Relaxed structures from a DFT study of these cases:
- an O vacancy with 2 N in place of 2 O beside it near the interface of amorphous SiO2 on amorphous InGaZnO4
- an O vacancy near the interface of amorphous SiO2 on amorphous InGaZnO4

They can include metastable forms and reference structures, such as a clean host or a free molecule. Learned potentials proposed many of the starting structures, and made any amorphous part.

A periodic cell (Ga20In20N2O147Si35Zn20, charge +4), relaxed in r2SCAN:
244
Lattice="11 0 0 0 11 0 0 0 26.3236" pbc="T T T"
O 6.603 4.506 0.099
O 7.443 9.986 0.107
Si 9.121 10.12 0.1
O 4.628 10.133 0.245
O 6.352 1.913 0.323
O 9.535 0.593 0.458
O 1.379 7.502 0.5
Zn 8.703 2.216 0.645
Zn 0.227 5.856 0.68
Ga 6.118 0.162 0.764
In 5.205 5.898 0.852
O 9.28 6.068 1.024
O 1.885 10.291 0.992
O 9.759 9.093 1.242
O 6.307 7.668 1.283
Ga 0.616 8.79 1.765
In 8.363 7.583 1.939
O 0.88 4.622 2.119
O 8.882 3.264 2.232
In 1.906 0.88 2.385
Zn 5.043 8.968 2.533
O 6.11 10.7 2.537
O 4.43 5.245 2.628
O 3.189 8.229 2.711
Ga 10.573 3.508 2.865
Zn 2.659 4.343 2.906
O 10.947 7.415 3.015
O 0.228 1.808 3.1
O 5.952 2.692 3.178
O 0.799 9.985 3.285
O 3.506 10.897 3.356
Zn 7.825 2.375 3.543
O 2.923 2.532 3.473
Ga 5.691 4.402 3.78
O 8.136 8.504 3.757
Zn 3.852 6.849 3.897
Ga 2.487 9.465 3.902
Zn 7.466 10.266 3.93
O 7.09 5.586 3.951
In 5.074 1.029 4.075
Zn 0.625 5.909 4.062
O 8.597 0.779 4.323
O 5.267 8.082 4.416
O 10.393 4.375 4.546
O 2.498 5.626 4.543
In 10.684 0.565 4.738
In 10.024 8.225 4.717
Zn 6.938 7.32 5.066
Ga 2.613 2.188 5.281
O 4.825 4.535 5.423
In 8.455 4.842 5.404
O 6.24 10.806 5.375
O 1.674 0.662 5.488
O 7.304 3.088 5.566
O 2.668 8.976 5.637
O 8.749 6.883 5.83
O 4.31 1.832 5.929
O 10.508 9.814 5.852
O 0.309 6.937 5.961
Zn 5.093 9.242 6.049
Ga 3.197 4.96 6.243
In 7.944 1.192 6.427
O 10.107 1.817 6.393
O 1.917 3.54 6.383
Zn 10.921 3.59 6.443
Ga 1.849 7.661 6.61
Ga 5.675 3.5 6.756
O 6.338 7.908 7.025
In 2.045 10.537 7.22
O 9.504 4.738 7.309
O 3.026 6.442 7.271
Ga 10.031 6.607 7.41
O 6.173 1.834 7.646
O 6.665 4.891 7.65
O 4.25 10.114 7.579
Ga 4.572 0.925 7.721
Zn 10.056 9.843 7.728
O 8.175 10.552 7.697
O 4.058 3.952 7.898
Ga 7.582 8.831 8.014
O 1.586 8.673 8.177
O 2.81 1.271 8.257
O 9.29 8.093 8.264
Zn 10.386 1.655 8.422
Ga 2.437 3.062 8.431
Zn 5.75 6.571 8.413
O 0.373 0.007 8.52
O 8.534 2.224 8.524
Ga 7.992 4.023 8.647
O 0.431 6.155 8.671
O 0.585 3.253 8.768
Ga 6.888 1.436 9.439
In 2.313 6.954 9.369
O 4.365 7.606 9.445
Ga 10.791 4.721 9.613
O 5.105 0.661 9.704
O 6.882 9.013 9.719
In 4.795 9.571 9.807
Zn 4.881 4.106 9.85
O 8.961 4.963 9.926
O 6.66 3.272 9.964
Zn 0.937 9.67 9.993
O 3.172 3.06 10.238
O 6.25 6.045 10.425
O 3.445 5.577 10.562
O 2.841 10.114 10.726
O 10.321 10.351 10.849
O 7.71 0.694 10.933
In 3.116 1.13 10.9
O 1.36 8.025 11.033
In 8.39 9.593 11.021
Ga 7.918 5.873 11.217
O 0.514 5.012 11.296
Ga 4.756 6.723 11.317
O 9.784 2.552 11.411
Zn 2.341 4.271 11.5
O 8.919 7.351 11.688
Ga 10.576 0.922 11.832
O 1.27 1.636 11.924
In 7.763 2.68 11.86
O 4.766 8.515 12.006
In 0.143 6.943 12.342
O 5.714 2.542 12.372
Zn 10.582 3.886 12.605
O 7.624 4.673 12.593
In 2.684 8.973 12.718
O 3.586 1.093 12.992
O 4.549 5.721 13.037
O 7.591 9.492 12.963
O 2.182 6.9 13.328
O 9.875 0.074 13.381
O 2.416 4.192 13.431
Si 5.071 1.517 13.496
Ga 5.724 9.184 13.54
O 5.916 0.138 13.634
Zn 8.507 7.881 13.623
O 10.274 5.532 13.653
O 10.399 8.426 13.674
O 1.333 10.226 13.706
Zn 7.885 0.223 13.87
In 5.943 4.264 13.866
Si 3.089 5.647 13.859
In 1.894 2.041 13.956
O 8.187 2.131 14.032
O 10.828 2.696 14.096
Si 10.811 9.926 14.133
O 6.571 7.667 14.32
O 4.04 9.23 14.481
O 5.027 2.563 14.713
Si 9.456 2.589 14.979
Si 9.773 5.5 15.199
O 3.413 5.702 15.435
O 8.624 6.68 15.351
O 9.102 4.072 15.524
O 6.368 5.26 15.543
Si 6.965 6.718 15.602
O 10.349 10.07 15.689
O 2.065 2.027 15.94
Si 4.007 9.698 16.066
O 9.726 1.589 16.207
O 0 5.786 16.181
O 5.353 10.579 16.226
O 7.869 10.823 16.358
O 2.706 10.546 16.481
Si 9.477 0.049 16.638
O 4.368 3.748 16.926
Si 3.575 5.137 16.954
O 6.603 7.442 16.985
Si 2.416 1.02 17.138
O 4.155 8.454 17.065
Si 6.481 0.199 17.185
O 6.261 1.796 17.307
O 2.089 4.958 17.572
Si 0.579 5.515 17.662
Si 5.217 7.511 17.842
Si 4.931 2.569 17.856
O 4.452 6.099 17.922
O 3.74 1.472 17.974
O 1.197 0.955 18.197
O 9.843 10.806 18.175
O 0.554 6.933 18.431
O 10.639 4.478 18.469
O 6.464 10.543 18.66
Si 10.857 0.722 19.063
O 5.347 3.226 19.28
O 5.693 8.095 19.277
O 10.038 2.086 19.366
O 2.565 8.112 19.655
Si 10.371 3.598 19.791
Si 5.84 9.625 19.836
Si 1.148 7.348 19.858
O 4.318 10.025 20.253
O 3.109 4.031 20.399
O 0.216 0.007 20.451
Si 4.702 3.947 20.555
O 0.147 8.365 20.616
O 9.2 4.28 20.712
O 0.667 3.509 20.752
O 5.201 5.471 20.808
O 1.387 6.044 20.796
Si 3.305 8.919 20.855
Si 1.805 4.539 21.176
O 6.71 9.748 21.185
Si 0.573 9.739 21.37
O 2.162 9.677 21.713
O 4.065 7.794 21.759
O 5.038 3.07 21.867
Si 5.022 6.53 22.009
O 7.66 2.931 22.319
Si 8.838 4.017 22.258
O 6.51 7.043 22.331
O 6.051 0.831 22.717
Si 6.69 10.342 22.703
Si 6.197 2.417 22.751
O 2.066 4.507 22.802
O 10.788 9.848 22.766
O 8.921 7.969 22.997
O 10.16 3.525 23.061
O 8.376 5.355 23.136
O 8.252 10.53 23.12
O 4.423 5.729 23.333
Si 7.777 6.884 23.267
Si 9.404 9.461 23.456
O 5.913 9.417 23.761
Si 2.995 5.228 23.899
O 5.949 2.977 24.261
Si 10.479 3.605 24.636
O 2.22 6.493 24.564
O 0.747 2.605 24.934
O 7.339 6.922 24.868
N 3.191 3.874 25.068
O 9.652 9.461 25.053
Si 2.303 2.413 25.188
O 10.724 5.092 25.234
O 2.666 9.181 25.155
O 9.054 3.228 25.38
In 5.962 8.533 25.558
In 8.481 5.279 25.654
Si 2.562 7.634 25.665
N 3.004 1.099 25.757
Si 5.809 3.198 25.809
O 4.261 3.913 26.066
O 4.131 7.276 26.081
Si 3.024 10.458 26.125

A periodic cell (Ga20In20N2O147Si35Zn20, charge +2, net moment 2 μB), relaxed in r2SCAN:
244
Lattice="11 0 0 0 11 0 0 0 26.3236" pbc="T T T"
Si 9.057 9.894 0.141
O 6.583 1.899 0.295
O 2.495 1.037 0.394
Zn 1.117 5.605 0.407
O 1.326 7.652 0.433
O 9.505 0.336 0.603
In 4.747 5.931 0.581
Ga 6.233 0.163 0.71
Zn 8.796 2.029 0.656
O 6.115 7.541 1.191
O 9.162 5.833 1.309
O 9.473 8.771 1.264
Ga 0.243 8.471 1.744
O 0.942 4.594 2.083
O 8.827 3.176 2.191
In 7.971 7.143 2.173
In 1.867 0.967 2.435
O 6.072 10.614 2.434
O 4.389 5.238 2.527
O 3.282 8.108 2.533
Zn 5.103 8.848 2.497
O 0.954 9.96 2.644
Ga 10.501 3.601 2.756
Zn 2.669 4.328 2.933
O 0.157 1.872 3.058
O 5.898 2.673 3.103
O 10.984 7.385 3.195
O 3.462 10.844 3.18
Zn 7.76 2.349 3.51
O 2.944 2.529 3.5
Ga 5.663 4.412 3.647
Ga 2.455 9.343 3.606
O 7.085 5.615 3.817
O 8.029 8.448 3.775
Zn 3.851 6.809 3.855
Zn 7.4 10.231 3.897
In 4.971 1.018 3.985
Zn 0.605 5.85 4.175
O 8.519 0.75 4.289
O 5.228 8.053 4.418
O 10.327 4.372 4.484
O 2.49 5.621 4.538
In 10.588 0.683 4.713
In 9.886 8.176 4.771
Zn 6.853 7.305 5.163
O 1.629 0.675 5.316
Ga 2.575 2.214 5.304
O 4.838 4.573 5.333
O 6.136 10.815 5.279
In 8.415 4.832 5.372
O 2.51 8.957 5.394
O 7.263 3.097 5.49
O 10.568 9.834 5.68
O 4.295 1.86 5.859
O 8.661 6.843 5.862
O 0.245 6.902 5.979
Zn 5.052 9.257 5.997
Ga 3.215 4.971 6.229
O 1.864 3.586 6.347
In 7.898 1.217 6.406
O 10.046 1.849 6.363
Zn 10.883 3.588 6.48
Ga 1.829 7.661 6.499
Ga 5.642 3.505 6.683
O 6.287 7.935 7.052
In 1.968 10.528 7.071
O 3.026 6.482 7.209
O 9.464 4.725 7.273
Ga 10.025 6.564 7.451
O 4.151 10.119 7.476
O 8.209 10.478 7.475
Ga 4.504 0.925 7.648
O 6.119 1.832 7.586
O 6.642 4.903 7.567
Zn 10.079 9.808 7.599
O 4.014 3.962 7.819
O 2.729 1.304 8.048
O 1.552 8.664 8.05
Ga 7.577 8.836 8.001
O 9.291 8.092 8.216
Zn 10.316 1.613 8.441
Ga 2.378 3.059 8.389
Zn 5.738 6.584 8.417
O 0.348 10.99 8.403
O 8.462 2.221 8.473
Ga 7.951 4.037 8.608
O 0.523 3.235 8.738
O 0.43 6.101 8.672
In 2.286 6.999 9.323
Ga 6.777 1.515 9.416
O 4.333 7.643 9.421
O 5.003 0.7 9.619
Ga 10.77 4.688 9.653
O 6.882 9.128 9.681
Zn 4.809 4.124 9.825
In 4.767 9.603 9.795
O 6.59 3.35 9.892
O 8.937 4.991 9.865
Zn 0.911 9.751 9.979
O 3.111 3.058 10.168
O 6.281 6.149 10.394
O 3.463 5.577 10.516
O 2.83 10.17 10.719
O 10.3 10.5 10.806
O 7.614 0.766 10.86
In 3.114 1.175 10.975
O 1.35 8.063 10.978
In 8.368 9.768 11.001
Ga 7.933 5.894 11.202
O 0.507 5.042 11.305
Ga 4.757 6.746 11.295
O 9.75 2.631 11.401
Zn 2.323 4.286 11.48
O 8.979 7.329 11.678
In 7.724 2.679 11.845
Ga 10.57 1.024 11.856
O 1.271 1.724 11.942
O 4.772 8.553 11.955
O 5.665 2.567 12.288
In 0.143 6.99 12.324
Zn 10.522 3.966 12.635
O 7.631 4.685 12.562
In 2.692 9.011 12.691
O 7.621 9.539 12.915
O 3.575 1.159 13.037
O 4.571 5.761 13.016
O 2.208 6.939 13.28
O 9.901 0.138 13.393
O 2.452 4.228 13.41
Si 5.093 1.574 13.479
Ga 5.767 9.232 13.475
O 5.919 0.177 13.57
Zn 8.537 7.922 13.567
O 10.43 8.485 13.671
O 1.365 10.271 13.688
O 10.377 5.607 13.752
Si 3.11 5.69 13.826
Zn 7.88 0.246 13.935
In 5.957 4.255 13.874
In 1.887 2.106 13.995
O 8.193 2.173 14.025
O 10.83 2.751 14.099
Si 10.84 9.986 14.117
O 6.586 7.731 14.298
O 4.077 9.268 14.429
O 5.117 2.55 14.736
Si 9.456 2.647 14.966
Si 9.784 5.556 15.262
O 3.378 5.751 15.415
O 8.637 6.737 15.36
O 9.088 4.125 15.517
O 6.368 5.318 15.511
Si 6.973 6.769 15.558
O 10.405 10.149 15.691
O 1.958 2.05 15.986
Si 4.045 9.745 16.001
O 9.738 1.676 16.223
O 5.389 10.628 16.201
O 7.903 10.907 16.297
O 10.914 5.786 16.382
O 2.744 10.588 16.404
Si 9.514 0.13 16.618
O 4.385 3.784 16.863
Si 3.579 5.157 16.918
O 6.608 7.477 16.955
O 4.168 8.504 17.01
Si 6.516 0.26 17.146
Si 2.418 1.024 17.116
O 6.274 1.845 17.355
O 2.114 4.89 17.568
Si 4.908 2.617 17.823
Si 0.618 5.451 17.789
Si 5.214 7.549 17.785
O 3.743 1.502 17.938
O 4.425 6.15 17.885
O 1.276 0.812 18.249
O 9.822 10.883 18.17
O 0.718 6.843 18.604
O 6.579 10.558 18.601
O 10.746 4.418 18.692
Si 10.944 0.597 19.113
O 5.218 3.328 19.246
O 5.699 8.137 19.218
O 10.306 1.995 19.619
O 2.723 8.203 19.67
Si 5.941 9.651 19.768
Si 10.582 3.52 20.02
Si 1.457 7.234 19.965
O 4.455 10.153 20.227
O 0.213 10.678 20.403
Si 4.916 3.94 20.684
O 5.077 5.554 20.811
O 2.004 5.931 20.764
O 0.438 8.076 20.899
Si 3.468 9.039 20.85
O 0.892 3.573 20.962
O 9.382 4.067 21.002
O 6.855 9.681 21.096
O 3.404 3.644 21.158
Si 2.083 4.492 21.486
Si 0.714 9.578 21.456
O 5.943 3.255 21.709
O 4.317 7.972 21.735
O 2.31 9.738 21.744
Si 5.109 6.61 22.028
O 6.678 6.829 22.35
O 6.248 0.766 22.625
Si 9.153 3.824 22.578
Si 6.828 10.248 22.623
Si 6.554 2.319 22.837
O 8.145 2.61 22.878
O 10.924 9.718 22.85
O 9.061 7.799 23.037
O 2.082 4.802 23.114
O 8.382 10.36 23.088
O 10.555 3.483 23.332
O 8.543 5.178 23.34
Si 7.919 6.711 23.342
O 4.407 6.005 23.402
Si 9.52 9.3 23.493
O 5.996 9.328 23.64
Si 2.916 5.835 24.039
O 5.909 2.808 24.247
O 2.154 7.276 24.239
N 3.19 1.138 24.349
Si 10.838 3.721 24.9
O 7.436 6.841 24.917
O 9.707 9.334 25.099
O 10.848 5.274 25.326
O 1.262 3 25.401
O 2.29 9.695 25.422
In 6.033 8.468 25.454
Si 2.694 2.289 25.558
O 9.447 3.237 25.646
Si 2.445 8.092 25.622
Si 3.274 10.932 25.618
Si 5.727 3.05 25.809
N 2.976 5.378 25.758
In 8.517 5.184 25.864
O 4.025 7.798 25.969
O 4.067 3.021 26.079
O 4.733 10.533 26.145
O 6.277 4.511 26.28
O 7.398 9.898 26.312

A periodic cell (Ga20In20N2O147Si35Zn20, charge +2, net moment 2 μB), relaxed in r2SCAN:
244
Lattice="11 0 0 0 11 0 0 0 26.3236" pbc="T T T"
O 6.403 4.412 0.044
O 7.408 9.831 0.005
O 4.252 2.74 0.201
Si 9.068 9.874 0.15
O 6.782 1.801 0.39
O 1.27 7.736 0.447
O 2.334 0.731 0.5
In 4.74 5.786 0.462
O 9.524 0.301 0.638
Ga 6.255 0.096 0.74
Zn 8.901 2.019 0.728
Zn 0.197 5.929 0.771
O 9.214 5.922 1.141
O 6.118 7.467 1.176
O 9.505 8.768 1.282
Ga 0.285 8.611 1.817
In 7.981 7.137 2.146
O 8.837 3.223 2.234
O 0.831 4.676 2.165
In 1.894 1.022 2.45
O 4.357 5.247 2.462
Zn 5.109 8.779 2.48
O 6.056 10.55 2.457
O 3.236 8.19 2.567
O 0.919 10.021 2.83
Ga 10.5 3.562 2.869
Zn 2.616 4.382 2.893
O 0.153 1.856 3.099
O 5.897 2.682 3.097
O 10.945 7.358 3.143
O 3.462 10.918 3.281
Zn 7.761 2.355 3.522
O 2.899 2.606 3.516
Ga 5.638 4.432 3.607
Ga 2.487 9.42 3.7
O 7.1 5.604 3.769
Zn 3.817 6.825 3.814
O 8.03 8.428 3.761
Zn 7.407 10.216 3.904
In 5.02 1.024 4.016
Zn 0.594 5.853 4.197
O 8.524 0.74 4.283
O 5.219 8.027 4.414
O 2.487 5.641 4.536
O 10.312 4.376 4.564
In 10.604 0.635 4.726
In 9.883 8.159 4.763
Zn 6.85 7.298 5.148
Ga 2.58 2.224 5.308
O 4.851 4.592 5.314
O 6.153 10.796 5.305
O 1.633 0.686 5.372
In 8.376 4.826 5.412
O 7.257 3.074 5.49
O 2.551 8.972 5.466
O 10.565 9.799 5.7
O 4.31 1.885 5.869
O 8.652 6.836 5.859
O 0.246 6.911 5.982
Zn 5.04 9.24 6.006
Ga 3.226 4.981 6.218
In 7.91 1.203 6.413
O 10.048 1.827 6.366
O 1.875 3.596 6.364
Zn 10.879 3.574 6.491
Ga 1.827 7.664 6.529
Ga 5.633 3.49 6.668
O 6.287 7.926 7.048
In 1.987 10.533 7.115
O 3.023 6.477 7.219
O 9.462 4.723 7.295
O 6.656 4.89 7.546
Ga 10.026 6.557 7.458
O 4.172 10.12 7.503
O 8.219 10.471 7.495
O 6.132 1.825 7.596
Zn 10.088 9.794 7.62
Ga 4.519 0.926 7.672
O 4.031 3.97 7.817
Ga 7.575 8.829 8.001
O 2.749 1.31 8.075
O 1.551 8.66 8.083
O 9.287 8.079 8.221
Zn 10.321 1.608 8.446
Ga 2.386 3.07 8.383
Zn 5.738 6.576 8.415
O 0.352 10.986 8.421
O 8.47 2.217 8.483
Ga 7.953 4.03 8.616
O 0.528 3.231 8.739
O 0.434 6.099 8.676
In 2.292 6.988 9.338
Ga 6.791 1.508 9.424
O 4.338 7.636 9.425
O 5.015 0.699 9.638
Ga 10.771 4.683 9.653
O 6.883 9.117 9.684
Zn 4.816 4.119 9.828
In 4.771 9.598 9.8
O 6.596 3.345 9.897
O 8.939 4.981 9.879
Zn 0.917 9.737 9.994
O 3.115 3.059 10.168
O 6.282 6.136 10.393
O 3.468 5.572 10.526
O 2.834 10.165 10.719
O 10.305 10.48 10.819
O 7.625 0.758 10.87
In 3.111 1.172 10.972
O 1.361 8.049 10.998
In 8.37 9.754 11.003
Ga 7.934 5.887 11.208
O 0.514 5.036 11.304
Ga 4.763 6.739 11.301
O 9.756 2.617 11.406
Zn 2.329 4.279 11.485
O 8.976 7.329 11.678
Ga 10.575 1.01 11.861
O 1.274 1.718 11.95
In 7.731 2.674 11.855
O 4.775 8.546 11.96
O 5.674 2.566 12.306
In 0.143 6.978 12.332
Zn 10.541 3.946 12.632
O 7.624 4.681 12.568
In 2.695 8.996 12.694
O 7.618 9.533 12.917
O 3.577 1.152 13.034
O 4.565 5.758 13.028
O 2.203 6.929 13.309
O 9.906 0.127 13.4
O 2.446 4.219 13.414
Si 5.089 1.573 13.49
Ga 5.767 9.231 13.48
O 5.921 0.179 13.587
Zn 8.533 7.915 13.569
O 10.355 5.59 13.736
O 10.428 8.472 13.675
O 1.371 10.257 13.685
Si 3.105 5.676 13.844
Zn 7.886 0.235 13.936
In 5.948 4.251 13.876
In 1.9 2.103 14.007
O 8.199 2.16 14.027
O 10.839 2.743 14.109
Si 10.848 9.972 14.116
O 6.582 7.722 14.299
O 4.077 9.273 14.427
O 5.079 2.558 14.743
Si 9.46 2.634 14.968
Si 9.772 5.539 15.249
O 3.378 5.706 15.435
O 8.631 6.724 15.36
O 9.077 4.109 15.515
O 6.363 5.307 15.515
Si 6.967 6.759 15.557
O 10.43 10.136 15.694
O 1.996 2.072 16.002
Si 4.049 9.748 15.999
O 9.748 1.663 16.224
O 5.409 10.604 16.204
O 7.925 10.883 16.287
O 10.92 5.757 16.35
O 2.762 10.607 16.41
Si 9.534 0.114 16.614
O 4.405 3.792 16.956
Si 3.568 5.147 16.953
O 6.6 7.467 16.954
O 4.157 8.497 16.996
Si 6.54 0.249 17.133
Si 2.447 1.042 17.132
O 6.301 1.835 17.316
O 2.094 4.887 17.596
Si 0.594 5.463 17.779
Si 5.206 7.555 17.781
Si 4.959 2.597 17.86
O 4.403 6.166 17.904
O 3.777 1.496 17.966
O 9.849 10.867 18.164
O 1.295 0.834 18.26
O 0.686 6.892 18.53
O 6.61 10.575 18.6
O 10.689 4.475 18.707
Si 10.949 0.617 19.103
O 5.702 8.165 19.202
O 5.366 3.228 19.305
O 10.274 2.014 19.566
O 2.693 8.257 19.601
Si 5.939 9.679 19.756
Si 1.433 7.277 19.889
Si 10.538 3.53 20.008
O 4.443 10.194 20.174
O 0.211 10.728 20.418
O 1.983 5.95 20.64
Si 4.943 3.921 20.68
O 5.131 5.535 20.741
O 0.424 8.105 20.848
Si 3.458 9.068 20.783
O 0.867 3.574 20.915
O 3.382 3.66 20.974
O 9.354 4.017 21.046
O 6.828 9.717 21.101
Si 2.077 4.51 21.357
Si 0.708 9.593 21.438
O 4.342 7.994 21.616
O 2.31 9.745 21.713
O 5.811 3.275 21.878
Si 5.141 6.638 21.921
O 6.713 6.854 22.254
Si 9.151 3.813 22.632
Si 6.818 10.247 22.64
O 6.227 0.766 22.678
O 10.921 9.706 22.837
Si 6.5 2.319 22.951
O 8.087 2.65 22.98
O 2.101 4.793 22.97
O 9.054 7.798 23.061
O 8.377 10.359 23.091
O 4.428 6.066 23.277
Si 7.889 6.726 23.318
O 10.55 3.499 23.399
O 8.523 5.186 23.36
Si 9.52 9.302 23.497
O 6 9.295 23.64
Si 2.989 5.723 23.957
O 2.163 7.09 24.33
O 5.848 2.694 24.409
N 3.201 1.486 24.74
O 7.344 6.813 24.877
Si 10.898 3.776 24.967
O 9.718 9.335 25.1
O 2.466 9.625 25.234
O 10.852 5.35 25.304
N 3.368 4.803 25.355
O 1.309 3.066 25.491
Si 2.955 3.175 25.506
In 5.973 8.449 25.466
Si 2.436 8.033 25.618
O 9.52 3.267 25.733
In 8.433 5.123 25.767
Si 3.221 10.948 25.764
Si 5.83 2.921 26.001
O 3.996 7.657 26.032
O 4.751 10.552 26.123

A periodic cell (Ga20In20N2O147Si35Zn20), relaxed in r2SCAN:
244
Lattice="11 0 0 0 11 0 0 0 26.3236" pbc="T T T"
O 6.418 4.455 0.009
O 7.447 9.924 0.121
Si 9.128 10.028 0.083
O 4.578 10.333 0.165
O 9.635 0.494 0.306
O 6.731 1.798 0.445
In 4.588 5.558 0.403
O 1.305 7.64 0.427
O 4.312 3.02 0.456
Zn 8.845 2.097 0.691
Ga 6.155 0.104 0.816
Zn 0.113 6.041 0.804
O 9.138 6.064 1.146
O 6.135 7.688 1.235
O 1.871 10.262 1.204
O 9.717 9.046 1.268
Ga 0.603 8.838 1.788
In 8.128 7.594 1.902
In 2.077 1.278 2.082
O 0.89 4.66 2.054
O 8.931 3.276 2.209
O 4.376 5.38 2.496
Zn 5.055 8.849 2.495
O 6.039 10.647 2.577
O 3.146 8.371 2.748
Ga 10.616 3.54 2.825
Zn 2.633 4.514 2.904
O 10.991 7.346 2.925
O 0.304 1.835 2.995
O 5.913 2.764 3.154
O 3.368 0.161 3.373
Zn 7.787 2.5 3.499
O 2.909 2.74 3.497
O 0.601 9.837 3.477
Ga 5.638 4.52 3.638
O 8.126 8.541 3.709
O 7.087 5.634 3.893
Zn 3.818 6.955 3.859
Ga 2.433 9.668 3.855
Zn 7.504 10.309 3.908
In 5.099 1.06 4.062
Zn 0.624 5.973 4.114
O 8.581 0.879 4.182
O 5.28 8.104 4.429
O 10.433 4.422 4.506
In 10.686 0.605 4.616
O 2.505 5.727 4.565
In 10.083 8.354 4.571
Zn 6.979 7.372 5.039
Ga 2.599 2.196 5.228
In 8.477 4.906 5.343
O 4.847 4.573 5.351
O 6.295 10.861 5.37
O 1.616 0.706 5.518
O 7.356 3.145 5.515
O 2.678 9.104 5.596
O 8.818 6.934 5.746
O 9.973 9.992 5.778
O 4.289 1.833 5.899
O 0.345 7.126 5.915
Zn 5.124 9.282 6.015
Ga 3.24 4.99 6.212
In 8.014 1.211 6.328
O 10.129 1.885 6.271
O 1.952 3.576 6.366
Zn 10.948 3.642 6.372
Ga 1.933 7.742 6.563
Ga 5.735 3.553 6.677
O 6.38 7.967 7.021
O 9.562 4.813 7.248
O 3.053 6.48 7.24
In 2.118 10.606 7.228
Ga 10.044 6.708 7.322
O 6.229 1.901 7.545
O 4.292 10.156 7.547
O 6.711 4.944 7.594
Ga 4.646 0.97 7.704
Zn 10.027 9.963 7.691
O 4.114 4.004 7.861
O 8.015 10.735 7.906
Ga 7.579 8.913 8.028
O 9.302 8.203 8.199
O 1.654 8.721 8.152
O 2.88 1.323 8.278
Zn 10.484 1.737 8.316
O 0.402 0.055 8.429
O 8.63 2.273 8.429
Ga 2.498 3.119 8.399
Zn 5.779 6.601 8.385
Ga 8.014 4.029 8.594
O 0.424 6.247 8.627
O 0.651 3.325 8.758
Ga 7.088 1.3 9.267
In 2.326 7.002 9.342
O 4.398 7.624 9.418
O 5.219 0.657 9.613
Ga 10.8 4.795 9.553
Zn 4.979 4.06 9.846
O 6.905 8.928 9.751
In 4.839 9.592 9.778
O 6.736 3.213 9.86
O 8.967 5.011 9.855
Zn 0.976 9.709 9.963
O 3.24 3.104 10.221
O 6.22 5.966 10.418
O 3.394 5.632 10.563
O 2.902 10.154 10.699
O 10.352 10.359 10.802
O 7.769 0.657 10.872
In 3.15 1.172 10.882
O 1.399 8.053 11.037
In 8.429 9.6 11
Ga 7.921 5.845 11.19
O 0.5 5.048 11.259
Ga 4.743 6.71 11.299
O 9.759 2.58 11.369
Zn 2.322 4.284 11.467
Ga 10.561 0.956 11.749
O 8.942 7.307 11.672
In 7.718 2.632 11.75
O 1.273 1.648 11.868
O 4.772 8.494 11.989
O 5.685 2.54 12.29
In 0.166 6.947 12.325
Zn 10.522 3.916 12.561
O 7.65 4.634 12.554
In 2.696 8.979 12.679
O 7.605 9.47 12.914
O 3.573 1.135 12.981
O 4.554 5.702 13.044
O 9.915 0.105 13.333
O 2.195 6.897 13.34
O 2.409 4.184 13.402
Si 5.078 1.545 13.463
Ga 5.753 9.197 13.492
O 5.902 0.142 13.555
Zn 8.521 7.866 13.587
O 10.417 8.444 13.639
Zn 7.884 0.229 13.745
O 10.318 5.556 13.693
O 1.366 10.23 13.702
In 5.968 4.204 13.848
Si 3.089 5.627 13.846
In 1.868 2.038 13.931
O 8.182 2.122 13.972
O 10.828 2.725 14.069
Si 10.827 9.949 14.077
O 6.558 7.71 14.354
O 4.053 9.26 14.439
O 5.079 2.521 14.726
Si 9.443 2.585 14.911
Si 9.747 5.482 15.206
O 3.343 5.648 15.445
O 8.611 6.672 15.355
O 9.049 4.056 15.474
O 6.344 5.26 15.505
Si 6.944 6.711 15.579
O 10.35 10.089 15.641
O 2.011 2.006 15.931
Si 4.019 9.717 16.013
O 9.715 1.61 16.169
O 5.354 10.606 16.219
O 10.91 5.69 16.291
O 7.868 10.838 16.349
O 2.715 10.539 16.461
Si 9.476 0.069 16.582
O 4.368 3.752 16.984
Si 3.522 5.103 16.964
O 6.59 7.377 17.003
O 4.167 8.456 16.993
Si 2.412 1.013 17.111
Si 6.49 0.215 17.17
O 6.264 1.804 17.362
O 2.044 4.855 17.609
Si 0.537 5.433 17.748
Si 5.182 7.501 17.805
Si 4.916 2.559 17.895
O 4.354 6.126 17.914
O 3.729 1.46 17.969
O 9.839 10.814 18.122
O 1.231 0.885 18.222
O 0.599 6.885 18.457
O 6.508 10.532 18.639
O 10.595 4.475 18.668
Si 10.882 0.639 19.056
O 5.647 8.112 19.236
O 5.317 3.179 19.348
O 10.126 2.013 19.458
O 2.599 8.183 19.602
Si 5.841 9.632 19.799
Si 1.285 7.268 19.852
Si 10.389 3.515 19.958
O 4.329 10.112 20.186
O 0.157 10.801 20.397
O 1.727 5.927 20.638
Si 4.796 3.895 20.685
O 5.034 5.501 20.748
O 0.264 8.161 20.735
O 3.207 3.682 20.794
Si 3.338 8.994 20.803
O 0.712 3.503 20.869
O 9.198 4.007 20.975
O 6.694 9.696 21.162
Si 1.905 4.467 21.304
Si 0.589 9.616 21.391
O 4.169 7.914 21.676
O 2.185 9.702 21.69
O 5.512 3.24 21.969
Si 4.993 6.565 21.968
O 6.538 6.894 22.286
Si 8.979 3.865 22.579
O 6.091 0.777 22.688
Si 6.7 10.271 22.694
O 10.789 9.724 22.774
O 7.888 2.722 22.918
O 1.976 4.683 22.907
Si 6.319 2.33 23.008
O 8.9 7.852 22.965
O 8.273 10.422 23.084
O 10.382 3.578 23.335
O 8.378 5.252 23.258
O 4.311 5.886 23.281
Si 7.755 6.777 23.305
Si 9.394 9.327 23.453
O 5.932 9.339 23.746
Si 2.862 5.532 23.962
O 2.109 6.949 24.297
O 5.723 2.639 24.497
Si 10.724 3.838 24.919
O 7.28 6.883 24.877
O 9.607 9.294 25.047
O 2.526 9.483 25.18
O 10.656 5.412 25.303
O 1.087 3.12 25.43
N 3.173 4.608 25.361
O 9.308 3.335 25.628
Si 2.428 7.898 25.57
In 5.873 8.496 25.582
Si 2.734 2.991 25.816
In 8.378 5.233 25.787
O 3.976 7.465 26.016
Si 5.788 2.951 26.084
N 2.623 1.315 26.232
Si 2.912 10.641 26.28
